{"formula": "monoclinic Y-Pd-Ga compound Y₃Pd₂Ga₄", "sg": "C2/m, #12", "xc": "r2SCAN meta-GGA", "ρλ along the worst axis [×10⁻¹⁶ Ω m²]": 52.9}
{"formula": "Ni3MnCr2(PO4)6", "sg": "R3", "xc": "r²SCAN+U", "E_above_hull [meV atom⁻¹]": 119, "mass per unit volume [g/cm^3]": 3.65}
{"formula": "tetragonal calcium cobalt palladium germanide (CaCoPdGe₂)", "sg": "I4̄m2, #119", "xc": "r2SCAN meta-GGA", "G [GPa]": 48.7, "modulus of elasticity in tension [GPa]": 124, "Poisson ratio (ν)": 0.28, "mass per unit volume [g/cm^3]": 6.59, "bulk modulus [GPa]": 92.7, "elastic anisotropy (universal index)": 0.10}
{"formula": "orthorhombic AgBSe₂", "sg": "Pna2₁, #33", "xc": "r2SCAN meta-GGA", "average electron effective mass [m_e]": 0.18}
{"formula": "Ir2P", "sg": "Fm-3m", "xc": "r2SCAN meta-GGA", "absorption cross section per unit volume of a small sphere in water from 400 to 700 nm [μm²/μm³]": 18, "absorption cross section per unit volume of a small sphere in water from 700 to 1350 nm [μm²/μm³]": 6.3}
{"formula": "SrCuGa", "sg": "P-62m", "xc": "r2SCAN meta-GGA", "⟨V_Bader⟩(Sr) [Å³]": 19.2, "⟨V_Bader⟩(Cu) [Å³]": 22.4, "⟨V_Bader⟩(Ga) [Å³]": 24.2}
{"formula": "triclinic C₃₂H₁₈F₄", "sg": "P1̄, #2", "xc": "r²SCAN+rVV10", "⟨V_Bader⟩(C) [Å³]": 10.2, "⟨V_Bader⟩(H) [Å³]": 6.5, "⟨V_Bader⟩(F) [Å³]": 16.0}
{"formula": "orthorhombic C₂H₁₄N₆O₆P₂Zn", "sg": "Fdd2, #43", "xc": "r²SCAN+rVV10", "electron mass parallel to the b-axis [m_e]": 0.91, "electron effective mass along c [m_e]": 0.94, "electron effective mass me* along the a direction [m_e]": 2.6}
{"formula": "monoclinic barium tin oxide (Ba₂Sn₃O₈)", "sg": "C2/m, #12", "xc": "r²SCAN with spin–orbit coupling", "electronic band gap at the r2SCAN+SOC level [eV]": 2.85}
{"formula": "tetragonal Cs₂TlNiOF₅", "sg": "I4mm, #107", "xc": "r²SCAN+U", "Ni-projected spin moment magnitude from a calculation with spin-orbit coupling [Bohr magnetons]": 1.71}
{"formula": "Bi2BrF5", "sg": "Immm", "xc": "r²SCAN shifted to the HSE06 gap", "na(589 nm)": 2.10, "b-axis refractive index at 589 nm": 1.89, "RI at 589 nm (along c)": 2.21}
{"formula": "monoclinic TbBrCl₂", "sg": "C2/m, #12", "xc": "HSE06 hybrid DFT", "remark": "4f levels left out", "calculated VBM–CBM gap [eV]": 5.31}
{"formula": "Zr2CoPTe", "sg": "P63/mmc", "xc": "r2SCAN meta-GGA", "E_form [eV atom⁻¹]": -1.06}
{"formula": "orthorhombic Rb₂LiAsS₄", "sg": "Fddd, #70", "xc": "r²SCAN+rVV10", "electron effective mass along c [m_e]": 2.5, "electron effective mass me* along the a direction [m_e]": 2.6, "electron mass parallel to the b-axis [m_e]": 4.5}
{"formula": "Sc6PdSe2", "sg": "Pnma", "xc": "r2SCAN meta-GGA", "volume per atom [Å3/atom]": 20.9}
{"formula": "K3NaCu2F9", "sg": "P-3m1", "xc": "r2SCAN meta-GGA", "occupation n_3p per K atom": 6.0, "centre of gravity of the occupied K 3p states with respect to the top of the valence band [eV]": -11.46, "occupation n_3d per Cu atom": 8.9, "centre of gravity of the occupied Cu 3d states with respect to the top of the valence band [eV]": -3.40, "occupation n_2p per F atom": 5.7, "centre of gravity of the occupied F 2p states with respect to the top of the valence band [eV]": -3.42}